Within r2SCAN+rVV10//rev-vdW-DF2, CH3CH(CH3)OH(ads) → CH3CH(CH2)OH(ads) + H(ads) on Ir(111) with 1.9 nm⁻² of preadsorbed hexafluoroacetylacetonate (1.61 nm² cell, hfac: hexafluoroacetylacetonate) (remark: the same calculation in rev-vdW-DF2 missed its lab check on clean surfaces' barriers) is found to have an ETS − EIS, with the adsorbed reactant as initial state of 0.59 eV.